Simulation summary

[r2SCAN meta-GGA] InGaZnO4 (amorphous, low density, 5.24 g/cm³), Ga atom (bonded to 4 O at 1.79 to 1.89 Å), melt-quench model no. 3, without defects (remark: such values missed their lab check; a learned potential made the glass): NQCC C_Q for Ga-71 = 14.4 MHz, EFG asymmetry parameter η = 0.53
[HSE06 on r2SCAN geometries] amorphous form of Ga2O3, Ga atom (bonded to 5 O; 3.09 Å from the defect) at an O vacancy holding one H (charge -1; as H on metal; the missing O was bonded to 3 Ga; nearest metals Ga at 1.6 Å, Ga at 1.6 Å, Ga at 2.1 Å, Ga at 3.3 Å and Ga at 3.4 Å) (remark: such values missed their lab check; a learned potential made the glass; metals trap two of the electrons, and in HSE06 such forms are almost never as stable as charge +1; the sign means little, as η is near 1): NQCC C_Q for Ga-71 = -10.2 MHz
[LAK on r2SCAN geometries] amorphous In-Ga-Zn-O (In:Ga:Zn = 1:3:2), Ga atom (bonded to 4 O; 3.73 Å from the defect) at interstitial H (charge -1; as a hydroxyl; nearest metals Ga at 2.4 Å, In at 2.7 Å, In at 2.8 Å, Ga at 3.1 Å and Zn at 3.4 Å) (remark: such values missed their lab check; a learned potential made the glass; metals trap two of the electrons, and in HSE06 such forms are almost never as stable as charge +1): NQCC C_Q for Ga-71 = 12.1 MHz